Computed values

Crystal  System  Functional  Remark  Energy relative to the AbBcA BcAaB stacking [meV per unit cell]  d_int (distance between the layers' facing atomic planes) [Å]  Interlayer shear mode (SM) frequency for rigid layers [cm-1]  ω_LBM (rigid layers) [cm-1]
bilayer of α-In2Se3-type In2Te3 (fourfold side up) on α-In2Se3-type In2Te3 (fourfold side down) in AbBcA CaBbC stacking  stacking sequence read from the bottom up, capital letters denote anions  r2SCAN+rVV10  not checked against measurements; a layer's own planes slip at some shifts, so it may keep its form only by symmetry  16.27  3.319  10.1  18.3